crystal	space group	case	method	remark	result
Ga1 In1 S1 Se1	Pm	-0.75% axial strain in the [100] direction	PBE0@PBE	-	calculated smallest direct gap 2.152 eV
InB2N2P	Imm2	-	DFT (r2SCAN)	doubtful: it includes the strain energy of another functional's geometry	formation energy -0.5 eV per atom